Calculated properties

Task: estimate the DFT-PBEsol result for tetragonal BaS₂Zn [P4₂/m].
Answer: effective mass of electrons 0.37 m₀

Q: What does DFT-PBEsol give for monoclinic I₂K [C2/m]?
A: The effective mass of electrons is 0.57 m₀.

Task: estimate the r²SCAN+D3(BJ)-ATM result for a 2D form of orthorhombic SSeZr [Pmn2₁] (1 ML).
Answer: effective mass of electrons 0.69 m₀

Task: estimate the DFT (LDA) result for CdSnZn2Te4 [I-4].
Answer: effective mass of electrons 0.24 m₀

Task: estimate the HISS+SOC result for monoclinic Ba₂Bi₂S₅ [C2/m].
Answer: effective mass of electrons 0.37 m₀

Task: estimate the DFT-PBEsol result for Li3PO4 [I-42m].
Answer: effective mass of electrons 0.61 m₀

Q: What does r²SCAN+rVV10 give for monoclinic AgInMg₂Se₄ [Cm]?
A: The effective mass of electrons is 0.14 m₀.

Task: estimate the TASK result for a 2D form of orthorhombic InS₆Sb₃ [Cmc2₁] (2-layer-thick film).
Answer: effective mass of electrons 0.35 m₀